First-principles data

BN in F-43m, Mo on B's site, charge +1, 2 unpaired electrons, no free-carrier scattering, 1e20 defects/cm³
functional: PBEsol (partly with r²SCAN force constants) + T-matrix and Boltzmann transport
remark: the same calculation in r2SCAN missed its lab check on dopants that give free carriers; leaves out scattering by the defect's spin or reorientation; from a small supercell, whose images affect the defect strongly
mean phonon-defect scattering rate from the mass change alone (3 THz): 1.5 ns⁻¹
mean phonon-defect scattering rate from the mass change alone (4 THz): 7.0 ns⁻¹
mean phonon-defect scattering rate from the mass change alone (6 THz): 170 ns⁻¹
mean phonon-defect scattering rate from the mass change alone (8 THz): 470 ns⁻¹
mean phonon-defect scattering rate from the mass change alone (12 THz): 75 ns⁻¹
mean phonon-defect scattering rate from the mass change alone (16 THz): 63 ns⁻¹

rutile TiO2 in P4_2/mnm, No. 136, Cu atom occupying a Ti lattice site (CuTi), charge +2, spin 5/2, about C1 symmetry, nucleus: O with 3 Ti at 1.91 to 2.03 Å, 3.51 Å from the atom with the most spin, mean of 2 alike
functional: DD-PBE0 on HSE06 geometries
remark: a lower, rearranged state exists; the sign means little, as η is near 1
quadrupole coupling eQVzz/h of ¹⁷O: 1.19 MHz